{"compound": "bare CoSi₂(111) slab whose topmost trilayer is Si–Co–Si", "system": "surface Co atom (bonded to 7 Si, and to W of the adsorbate; 0.3 Å below the adsorbate-free surface's top heavy atom) beside reacted WCl6 (split into Cl5W (on Co and Si) and Cl (on Si)), adsorbed at an areal density of 0.91/nm²", "method": "r2SCAN+rVV10", "remark": "other products may be lower", "Co-Si bond length (min) [angstrom]": 2.23, "length of the longest cobalt–silicon bond [angstrom]": 2.57, "distance from surface Co to the bonded W atom of the adsorbate [angstrom]": 2.41}